Simulation summary

Q: What does DFT-r2SCAN give for orthorhombic As1 Ca1 Pd1 in Pnma?
A: The formation energy is -1.04 eV/atom.

Q: What does DFT-r2SCAN give for ullmannite-type BiIrSe?
A: The formation energy is -0.32 eV/atom.

Q: What does DFT-r2SCAN give for B1 AlN?
A: The formation energy is -1.46 eV/atom.
Experimentally, AlN (P63mc) has a formation enthalpy of -80 kcal/mol (291 K).

Task: estimate the DFT-r2SCAN result for rhombohedral C1 S4 Sc8 in R-3m.
Answer: formation energy -1.45 eV/atom

Task: estimate the r2SCAN+rVV10 result for trigonal Cu4 Mn1 Te4 in P-3m1.
Answer: formation energy -0.13 eV/atom

Task: estimate the DFT-r2SCAN result for cubic Hf15 O32 Pb1 in Im-3m.
Answer: formation energy -3.59 eV/atom

Q: What does DFT-r2SCAN give for Ni2Os in Immm?
A: The formation energy is 0.17 eV/atom.

Task: estimate the DFT-r2SCAN result for hexagonal In1 N2 Ti3 in P6_3/mmc.
Answer: formation energy -1.45 eV/atom

Task: estimate the r2SCAN0 result for cubic Hf7 O16 Ti1 in F-43m (non-spin-polarized).
Answer: formation energy -3.77 eV/atom

Task: estimate the DFT-r2SCAN result for monoclinic Nb2 O9 Sn3 Zn1 in Cm.
Answer: formation energy -2.07 eV/atom

Q: What does DFT-r2SCAN give for tetragonal Be2 Ti3 in P4/mbm (non-spin-polarized)?
A: The formation energy is 0.01 eV/atom.

Task: estimate the DFT-HSE06 result for rhombohedral O6 Pb2 Sb1 Tm1 in R-3.
Answer: formation energy -1.89 eV/atom